Computed values

| compound | symmetry | functional | magnetic moment per atom [μB per atom] |
|---|---|---|---|
| Y6Pt7As5 | P-62m | r2SCAN | 0.00 |
| TlTaO3 | R3m | r2SCAN+rVV10 | 0.00 |
| Ta2Ru | I4/mmm | r2SCAN | 0.07 |
| manganese gallate | Fd-3m | r2SCAN+U | 0.00 |
| RbFeScF6 | I-4m2 | r2SCAN | 0.44 |
| Na3Sc3Te2Se4 | R3m | r2SCAN | 0.00 |
| BaFe2Te3 | Amm2 | r2SCAN+rVV10 | 0.00 |
| rubidium aluminate | Fd-3m | r2SCAN+rVV10 | 0.00 |
| K4(CO3)(O2) | Cm | r2SCAN | 0.00 |
| SrLaCuH6 | P3m1 | r2SCANh | 0.00 |
| CaNi2(BO3)2 | Pnnm | r2SCAN+U | 0.00 |
| double perovskite LiLa2MoO6 | - | r2SCAN+U | 0.10 |